pristine Ru(0001), loss peak (mostly the umbrella of CH3 bonded to three Ru) in the infrared difference spectrum (after less before, reacting groups only, field normal to the surface, 20 cm-1 line width) of the step Me* + H* → CH4 (earlier: CH4 dissociates at a bond to H), supercell cross-section 1.0 nm²
functional: r2SCAN+rVV10
remark: not checked against measurements; the product may have lower forms
loss of infrared intensity per cell, expressed as that of a single line of equal height: 17 km/mol

amorphous phase of In-Ga-Zn-O with 2:2:1 cation stoichiometry, In atom (bonded to 5 O; 2.91 Å from the defect) at interstitial H (charge -1; as a hydroxyl; nearest metals In at 2.6 Å, Ga at 2.7 Å, In at 2.8 Å, In at 2.9 Å and In at 2.9 Å)
functional: DFT-r2SCAN
remark: not checked against measurements; a learned potential made the glass; the structure isn't a minimum in HSE06; metals trap two of the electrons, and in HSE06 such forms are almost never as stable as charge +1; includes a lasting rearrangement of the glass; without the cell's charged background, about 0.2 eV higher per unit of positive charge; with the core hole its sign may differ
In 1s binding energy shift in the initial-state approximation, relative to the In mean in the pristine film: 0.18 eV
In 1s binding energy shift in the initial-state approximation, relative to the same atom without the defect: 0.01 eV

reaction WH2Cp2* → WH2(cyclo[CCHCHCHCH])(Cp)* + H* on W(110)
functional: rev-vdW-DF2
remark: it probably has a faster way to split
carbon-hydrogen distance in the activated complex (bond being broken): 1.69 Å
magnitude of the imaginary frequency at the transition state in the rigid-slab approximation: 1045 cm^-1
total net Bader charge of the adsorbed species in the TS geometry: -1.53 e
zero-point energy correction to the forward activation energy: -0.16 eV

the gas-phase ion-pair formation e⁻ + TeO2Br → TeO2⁺ + Br⁻ + e⁻
functional: B2GP-PLYP-D3(BJ)//ωB97X-D3(BJ)
remark: not checked against measurements
minimum energy thermochemically required for the reaction at 0 K: 8.17 eV

loss of one Br atom from adsorbed SiBrI to the surface, forming SiI* and Br*, on Si-terminated TaSi2(10-12)
functional: rev-vdW-DF2
bromine-silicon distance in the activated complex (bond being broken): 2.83 Å
magnitude of the imaginary frequency at the transition state in the rigid-slab approximation: 97 cm^-1
total net Bader charge of the adsorbed species in the TS geometry: -0.51 e
zero-point energy correction to the forward activation energy: -0.01 eV

the gas-phase dissociation ScCl2(NHMe)⁺ → ScCl2⁺ + NHMe
functional: ωB97M-V//ωB97X-D3(BJ)
remark: not checked against measurements
D(0 K): 2.51 eV

Ni2Al3 [P-3m1], (0001) surface, outer planes as cut: Ni/Al/Al/Ni at depths of 0.0/1.0/2.4/3.5 Å, axes: 4.0 × 4.0 × 4.9 Å
functional: optB88-vdW//rev-vdW-DF2
remark: not checked against measurements
work function: 4.5 eV

the reaction AlH(CH3)2F* + TaF4* → Al(CH3)2F* + TaHF4* on Al-terminated Al3Ta(110)
functional: harmonic transition-state theory on rev-vdW-DF2
remark: this method missed its lab check on barriers; no saddle, as the path falls straight to the products
common logarithm of the rate constant of the forward reaction in s⁻¹ per site, at 200 °C and unit coverages: 8.0
common logarithm of the rate constant of the forward reaction in s⁻¹ per site, at 300 °C and unit coverages: 8.6
common logarithm of the rate constant of the forward reaction in s⁻¹ per site, at 400 °C and unit coverages: 9.0
base-10 logarithm of the per-site reverse rate constant in s⁻¹ at 300 °C and unit coverages: 10.1

substrate-free 1L black phosphorus (phosphorene) with one adsorbed Ti atom
functional: DFT-HSE06
remark: the same atoms are lower as another defect; not checked against measurements
binding energy of the free neutral atom to the sheet (positive if bound): 2.69 eV

2H-MoS2 [P63/mmc], interstitial H next to interstitial H, 2H polytype, at the measured lattice, charge 0
functional: DFT-r2SCAN
remark: such values missed their lab check, which had only other elements
initial-state S 2p BE shift vs. the perfect crystal (avg. of 3 atoms, 2.4 Å from defect center): 0.02 eV
initial-state S 2p BE shift vs. the perfect crystal (avg. of 3 atoms, 2.5 Å from defect center): 0.02 eV
initial-state Mo 3d BE shift vs. the perfect crystal (avg. of 6 atoms, 3.6 Å from defect center): 0.02 eV
initial-state S 2p BE shift vs. the perfect crystal (avg. of 2 atoms, 4.0 Å from defect center): 0.00 eV
initial-state Mo 3d BE shift vs. the perfect crystal (avg. of 6 atoms, 4.8 Å from defect center): -0.03 eV

reaction Si2Cl6* → 2 SiCl3* on Ni-terminated δ-Ni2Si(100) (axes b < a < c)
functional: r2SCAN+rVV10//rev-vdW-DF2
remark: not checked against measurements
reaction energy E_rxn, non-interacting separate adsorbates: -2.19 eV

the gas-phase reaction Ta(NMe2)5 + H2S → Ta(NMe2)4(SH) + HNMe2
functional: ωB97M(2)//PBE0-D3(BJ)
remark: not checked against measurements
reaction enthalpy at 298 K: -41.9 kJ/mol

SiO2 (amorphous, 4.1 surface OH per nm²), O atom (in CO2; bonded to C, and to Si of the surface; accepting an H bond from O) of reacted CO2 (inserted into a surface Si-O bond), surface coverage 0.69 nm⁻²
functional: PBEsol ΔSCF on r2SCAN+rVV10 geometries
remark: not checked against measurements; one small patch, and a learned potential made the glass; the surface is metastable, as it has a lower form; other products may be lower
O 1s CLS vs. C-bonded O in gas-phase CO2: -1.95 eV

the aqueous reaction CH3C(O)OOH + GeF3(SiH3) → CH3COOH + GeF3(OSiH3), undissociated molecules at 1 mol/L in pure water, no explicit solvent
functional: DLPNO-CCSD(T)/CBS//B3LYP-D4 plus ωB97M-V/SMD solvation
remark: checked against only a few measurements
Δ_rG(25 °C): -414.3 kJ/mol

CCCC adsorbate on Mo(321)
functional: rev-vdW-DF2
remark: this method missed its lab check
E_f (vs. CH4(g), H2(g)): 4.35 eV

bare AlN (10-10) substrate, C atom (bonded to 3 H and C) of intact adsorbed acetic acid, surface coverage 1.08 nm⁻²
functional: PBEsol ΔSCF on r2SCAN+rVV10 geometries
remark: its lab check passed, but had no case like this; at best metastable, as a reacted form is lower
C 1s binding energy (referenced to the vacuum level of the adsorbate-free surface, calibrated to one measured line): 288.89 eV

amorphous Si3N4 with surface densities of 4.3 NH2 and 4.3 NH per nm², reaction Mo(CO)6 → Mo(CO)5* + CO at a full inhibitor layer of 2,2,6,6-tetramethyl-3,5-heptanedione (enol) (bound by Hthd + NH2* → C11H19O2* + NH3; 1.7 per nm²), simulation cell cross-section 1.16 nm²
functional: rev-vdW-DF2//r2SCAN+rVV10
remark: not checked against measurements; from a constrained structure, not a true saddle; its edge-sharing tetrahedra may be unusually reactive; one patch of a glass that a learned potential made; the slab has a lower form
ΔE‡ relative to the separated reactants: 5.37 eV
activation energy from the adsorbed state: 5.71 eV
shift of the transition-state energy by the inhibitor, inhibited less uninhibited surface, each at its best site: 4.70 eV

ZnO (P63mc) at a doping level of 1.2×10²¹ cm⁻³ (2.78% substitution of Zn by Nb), periodic array of neutral dopants, at the undoped r2SCAN lattice, site symmetry m, no spin-orbit coupling
functional: DFT-r2SCAN
remark: not checked against measurements
computed host bandgap before doping: 1.232 eV

disordered RuO2 adlayer on Ru(0001) with surface OH coverage of 3.8 per nm² (model of native RuOx on Ru), HfCl4 adsorbed on a full inhibitor layer of (dimethylamino)trimethylsilane (bound by SiMe3(NMe2) + H* → SiC3H9* + C2H7N; 2.5 per nm²), A = 1.57 nm², P = 10 Pa
functional: transition-state theory on optB88-vdW//r2SCAN+rVV10
remark: not checked against measurements; its electronic state is in doubt; one patch of a glass that a learned potential made; with estimated vibrations
log10 θ_mol,eq (fractional, non-reactive) at 250 °C: -8.3

gaseous PI, name: phosphorus monoiodide
functional: binary-encounter-Bethe (BEB) theory on Hartree-Fock orbitals with an ωB97M-V threshold
remark: not checked against measurements
maximum total ionisation cross section by electron impact: 9.20 Å²
energy of the electron-impact ionisation cross-section maximum: 53 eV

gaseous AgS⁻, anion of: silver monosulfide
functional: ωB97M-V//ωB97X-D3(BJ)
multiplicity of the electronic ground state: 1

Al cluster of 4 atoms on the hydroxylated α-Al2O3(0001) surface, with 15.3 bridging OH per nm², energetically preferred flat adsorption geometry
functional: r2SCAN+rVV10
remark: the flat form isn't level
minimum intra-cluster Al-Al bond length: 2.59 Å
minimum distance to surface O atoms: 2.10 Å
net atomic charge summed over the cluster, Bader method: 0.45 e
Σm_Hirshfeld over the cluster atoms (spin only): 0.0 μB
cluster–support adhesion energy, E_adh (gas-phase cluster fixed in the adsorbed geometry as reference, positive for binding): 1.86 eV

Sc-doped layered hexagonal GaN (41.7% of cation sites, layers held flat), film constrained in plane to the (0001) net of the wurtzite phase, equibiaxial strain 0%, alloy modeled by one Ga28Sc20N48 SQS
functional: DFT (LDA)
remark: not checked against measurements
a-axis length: 3.303 Å
c-axis lattice parameter: 4.702 Å

cleavage of adsorbed CH3CHC into adsorbed CH2CHC and one H adatom on the Si-terminated (021) face of TiSi2 in the C49 structure (lattice constants ordered a < c < b)
functional: optB88-vdW//rev-vdW-DF2
remark: not checked against measurements
reaction energy E_rxn, non-interacting separate adsorbates: -0.15 eV

bare Cu(111) surface, surface Cu atom (bonded to H and 9 Cu; level with the adsorbate-free surface's top heavy atom; one of 2 alike) beside reacted AlH3(NMe3) (split into C3H11AlN (on Cu) and H (on Cu)), surface coverage 1.14 nm⁻²
functional: r2SCAN+rVV10
remark: other products may be lower
interatomic distance between bonded Cu and H atoms: 1.78 Å
d_min(Cu–Cu): 2.48 Å
longest Cu–Cu bond: 2.59 Å

single W atom on free-standing monolayer 1H-MoS2 with a V_MoS3 vacancy complex (one Mo and three neighbouring S, cut from the upper face)
functional: rev-vdW-DF2 on r2SCAN+rVV10 geometries
remark: not checked against measurements; leaving the opening costs more
out-of-plane diffusion barrier across the sheet from the top side, from the landing site: 0.09 eV
activation energy for passing through the sheet from below, starting from the landing site: 0.45 eV

InF3(01-12) slab, reaction In* + 3 F* + H(Me2amd)(g) → In vacancy + InF2(Me2amd)(g) + HF(g) (Me2amd = N,N'-dimethylacetamidinate) at a top In atom (originally bonded to 6 F), 1.17 nm^2 surface supercell
functional: rev-vdW-DF2//r2SCAN+rVV10
remark: r2SCAN+rVV10 missed its lab check on which materials etch
ΔE_overall per atom removed: 3.59 eV

Rh(CH3)(CO)2* + H* → Rh(CO)2* + CH4* step on the (110) surface of RhAl with mixed Al/Rh termination
functional: r2SCAN+rVV10//rev-vdW-DF2
remark: this method puts whole depositions too far uphill
reaction energy E_rxn, non-interacting separate adsorbates: -0.51 eV

pair of neutral In and Ir atoms in vacuum, lowest state found, referenced to the free atoms
functional: scalar-relativistic LDA
remark: not checked against measurements
energy relative to the separated atoms at R = 0.9 Å: 457.3 eV
energy relative to the separated atoms at R = 1 Å: 287.0 eV

am-InGaZnO4, In atom (bonded to 6 O; 3.87 Å from the defect) at interstitial H (charge -1; as H on metal; nearest metals Zn at 1.6 Å, In at 2.1 Å, Zn at 2.8 Å, In at 3.0 Å and Ga at 3.3 Å)
functional: LAK on r2SCAN geometries
remark: such values missed their lab check, which had only other elements; a learned potential made the glass; usually not the lowest form at this charge
¹¹⁵In quadrupolar coupling constant C_Q: 286 MHz

wurtzite Al0.67Sc0.33N with Mg on 6.25% of the cation sites and compensating vacancies on 2.08% of the N sites, stress-free, one quasi-random Al29Sc16Mg3N47 cell, single domain
functional: DFT (LDA)
remark: the same calculation in r2SCAN+rVV10 missed its lab check
piezoelectric charge constant d33: 44.3 pm/V
piezoelectric charge constant d31: -15.1 pm/V
piezoelectric charge constant d15: -2.8 pm/V
effective piezoelectric coefficient d33,f of a clamped film along c: 19.29 pm/V

free-standing (101) slab of tetragonal (P42/nmc) Hf0.5Zr0.5O2 with 6 cation layers, indexed on a 3.6 × 3.6 × 5.2 Å cell, Hf and Zr in alternate planes, bare, doped with 2 N for O and 1 O vacancy per 45 Å² cell, dopants in the second cation layer
functional: LDA on r2SCAN+rVV10 geometries
remark: not checked against measurements; the doped film is only metastable
energy of solution of nitrogen from NH3, releasing H2O: 2.347 eV per N
dopant-induced shift in the vacuum-level step ΔE_vac (dopant side minus far side): -0.95 eV